{"compound": "RuMo4Ti3N8", "space_group": "Cm", "system": "neutral O_i defect, 32-atom cell", "method": "r²SCAN", "greatest distance moved by any host atom [Å]": 0.492}
{"compound": "TlAgS", "space_group": "Pnma", "system": "neutral Tl_i defect, 24-atom cell", "method": "r²SCAN", "greatest distance moved by any host atom [Å]": 2.760}
{"compound": "Ga2NAs", "space_group": "Pmc21", "system": "neutral As-on-Ga antisite (site 2 of 2), 32-atom cell", "method": "r²SCAN", "greatest distance moved by any host atom [Å]": 0.321}
{"compound": "AuPtCa2", "space_group": "Fm-3m", "system": "neutral N_i defect, 32-atom cell", "method": "r²SCAN", "greatest distance moved by any host atom [Å]": 0.470}